DFT results

formula; symmetry; system; method; remark; result
ordered W0.5Mo0.5Se2; -; 2D sheet; GFN1-xTB (tight binding); without LO-TO splitting; highest-frequency Γ mode without LO–TO splitting 309 cm-1
Sn3PtS8; R-3m, #166; +0.8% biaxial strain parallel to (0001); HSE06@PBE; doubtful: the step to a band edge, which was taken from another method's bands, may not hold here; calculated Eg 1.79 eV
Co4SiGe; P-6m2; -; PET-OMat-S (machine-learned potential); -; E_form -0.22 eV/atom
SnGe2C3; Imm2, #44; -; PBE; -; calculated min. direct gap 1.625 eV
ordered Mg0.5Cd0.5S; P3m1, #156; constrained to the MgCdSe2 lattice; PBE; without LO-TO splitting; highest-frequency Γ mode without LO–TO splitting 243 cm-1
GeSnO3; Pm-3m, #221; -; PBE; -; calculated Eg 1.72 eV
ordered Ga0.4Al0.6Sb; Imm2, #44; -1.5% biaxial strain parallel to (100); r²SCAN; -; "maximum first-shell Ga–neighbour separation r_max 2.655 Å; lattice strain Δd/d0 of the (100) planes 0.917 %"
SnSi2O6; C222; +2% uniaxial strain along [010]; LDA; -; "cell parameter a 5.147 Å; lattice parameter b 9.619 Å; c lattice constant 5.750 Å; crystal density 3.160 g/cm³; average nearest-neighbour interatomic distance 1.636 Å; shortest O–neighbor distance in the first coordination shell 1.597 Å"
Cs2SiS4; C2/m, #12; -; PBEsol; -; CBM effective mass 3.13 m0
ordered MgSn0.5Si0.5O3; Cc, #9; -; AM05; -; CBM effective mass 0.40 m0
Ta3Mo2C5; Immm, #71; -; PBE; -; bulk modulus B0 326 GPa
Ta3Mo3N4; P4mm, #99; -; PBE; -; E_form -0.74 eV/atom
La2NiIn5Ga5; I-4m2, #119; +1.6% biaxial strain parallel to (001); WC; -; density of states N(E) averaged over approximately EF ± 0.4 eV 0.377 states/eV per atom
InGa4AlP6; Cm; +1% biaxial strain in the (100) plane; PBEsol; -; "directional harmonic mean hole mass ⟨1/mh*⟩⁻¹ 0.264 m0; elastic strain energy 2.052 meV atom⁻¹; average in-plane stress (tensile positive) 1.651 GPa"
ordered CdS0.25Se0.5Te0.25; P3m1, #156; -; r²SCAN; -; directional harmonic mean hole mass ⟨1/mh*⟩⁻¹ 0.291 m0
Pt5InAs; P4/mmm; +2% biaxial strain in the (100) plane; PBE; -; V/N 17.1 Å3/atom
SrNi3Mn4O12; Im-3; -; r²SCAN; -; max. atomic spin moment ms 3.050 μB
Ge5Si; Imm2, #44; +1.5% biaxial strain parallel to (001); Tersoff (force field); without LO-TO splitting; highest-frequency Γ mode without LO–TO splitting 420 cm-1
WGeSi; Cmcm, #63; ε_[100] = +1.6%, uniaxial; LDA; -; calculated Eg 0.00 eV
Rh; Fd-3m, #227; -; r²SCAN; -; "density of states N(E) averaged over approximately EF ± 0.2 eV 1.425 states/eV per atom; spin polarization near EF -48.57 %; max. atomic spin moment ms 1.380 μB"
Ga2AlSb3; P3m1; +1% biaxial strain in the (10-10) plane; HSEsol; -; calculated min. direct gap 0.811 eV
HfNbMo2; P2/m, #10; -; PBE; -; calculated Eg 0.00 eV
KLaSn2O6; P4/mmm, #123; +1% biaxial strain parallel to (110); PET-OMat-S+D3(BJ) (machine-learned potential); -; "elastic strain energy 2.423 meV atom⁻¹; average in-plane stress (tensile positive) 2.804 GPa"
ZrPtGe; F-43m, #216; -; PBEsol; without LO-TO splitting; highest-frequency Γ mode without LO–TO splitting 213 cm-1